Computed values

crystal  symmetry  theory  formation enthalpy [eV/atom]
Fr1 Ni1 O2  #12  r2SCAN+U  -1.19
C$_5$H$_6$ClN$_3$O$_3$  #14  r2SCAN+rVV10  -0.25
Ca1 Mg1 P2 Pt2  #26  r²SCAN  -1.08
Br6 Ir1 Sb1  #5  r2SCAN+rVV10  -0.48
Cd1 Cl6 Rb2 V1  #225  r2SCAN+U+rVV10  -1.81
TlAgPSe3  P21/c  r2SCAN+rVV10  -0.29
Cl8 Mg1 Pb3  #166  r2SCAN+rVV10  -1.56
MgHfAs2  R-3m  r²SCAN  -0.93
Ni5Pt6P  Immm  r²SCAN  -0.14
V6WAl  Amm2  r²SCAN  -0.12
CaZn2Sn2  C2/m  r²SCAN  -0.31
Cl8 Ga2 Sr1 U1  #10  r2SCAN+rVV10  -1.84
SmCo(SeO3)2Cl  P-1  r2SCAN+U  -1.76
Ba2 Mn1 O6 Ru1  #139  r2SCAN+U  -2.33
Ni1 Ta1 Ti1  #70  r²SCAN  -0.25
Ho1 I6 Na1 Tl2  #146  r2SCAN+rVV10  -1.20
Cs2Cu(SeO4)2·4H2O  P21/c  r²SCAN  -1.12
Ge1 Rb1 Se3 V1  #11  r2SCAN+rVV10  -0.91
Ba2 O12 Pt3 Sn1  #8  r²SCAN  -1.28
C1 N1 Sc4 Sn2  #164  r²SCAN  -1.10
Ag1 O8 Pt1 S2  #12  r²SCAN  -1.00
Cu1 Pd4 V1  #47  r²SCAN  -0.19
Au1 Cu4 Ho1  #216  r²SCAN  -0.37
Cs1 Se1 Te2  #2  r2SCAN+rVV10  -0.57